| formula | system | theory | remark | result |
|---|---|---|---|---|
| Ru(0001), with a quarter layer of O in hcp hollows (2×2) | surface Ru atom (bonded to 9 Ru, and to O of the adsorbate; 1.2 Å below the adsorbate-free surface's top heavy atom) beside intact adsorbed Si(OEt)4, coverage 0.99 per nm² | PBEsol ΔSCF on r²SCAN+rVV10 geometries | its lab check passed, but had no case like this | core-level Ru 3d5/2 binding energy (from the Fermi level, calibrated to one measured line) 279.65 eV; core-level Ru 3d5/2 binding-energy shift (relative to the substrate's own line) -0.34 eV |
| clean RuAl(110) surface | surface Ru atom (bonded to 6 Al and 4 Ru, and to F of the adsorbate; level with the adsorbate-free surface's top heavy atom) beside reacted HF (split into F (on Al and Ru) and H (on Ru)), coverage 1.00 per nm² | r²SCAN ΔSCF on r²SCAN+rVV10 geometries | its lab check passed, but had no case like this; its calibration, in a metal, may not carry over; other products may be lower | core-level Ru 3d5/2 binding energy (from the Fermi level, calibrated to one measured line) 278.51 eV |